Simulation summary

Pd3Ni3Mn2N2 (space group P4mm), +1.6% uniaxial strain along [001] by DFT-PBE => electronic DOS in a window of about ±0.2 eV centered on the Fermi energy 0.604 states/eV per atom, spin polarization around the Fermi energy -37.20 %, maximum local spin moment 4.173 μ_B, E(ε) − E(0) 0.394 meV/atom, σ (uniaxial, tension positive) -2.433 GPa
CsCl-type AuLi by WC => electronic DOS in a window of about ±0.2 eV centered on the Fermi energy 0.239 states/eV per atom, average vF 11.10 10⁵ m/s
ReMoS4 (space group P-6m2, no. 187) by PW91 (remark: doubtful: the average over energy may be far from the value at the Fermi level itself, and can even change the other way) => electronic DOS in a window of about ±0.2 eV centered on the Fermi energy 0.621 states/eV per atom
Sn2Ag3Li3 (space group R3m, no. 160), +1% uniaxial strain along [1-100], other dimensions held by PBE+D3 => electronic DOS in a window of about ±0.2 eV centered on the Fermi energy 0.253 states/eV per atom
Nb6CN2 (space group P-3m1, no. 164) by AM05 (remark: doubtful: the average over energy may be far from the value at the Fermi level itself, and can even change the other way) => electronic DOS in a window of about ±0.2 eV centered on the Fermi energy 0.431 states/eV per atom
PtNi3Al4 (space group P4/mmm) by DFT-PBEsol => electronic DOS in a window of about ±0.2 eV centered on the Fermi energy 0.412 states/eV per atom
TaAsF (space group P3m1, no. 156), on the lattice of TaPF by PBE+D3(BJ) => electronic DOS in a window of about ±0.2 eV centered on the Fermi energy 0.733 states/eV per atom, average vF 3.349 10⁵ m/s
GaInSbBr (space group P3m1, no. 156) by DFT-PBE => electronic DOS in a window of about ±0.2 eV centered on the Fermi energy 0.256 states/eV per atom